DFT results

Crystal; Space group; Case; Method; 365 nm refractive index (RI) of the film; Film extinction coefficient at 365 nm
ordered ZnGeSb1.5As0.5; C2; gap: G0W0, wavelength: 365, period: 100, width: 30, height: 150; r2SCAN with the gap of G0W0 from r2SCAN, with independent particles; 3.67; 2.07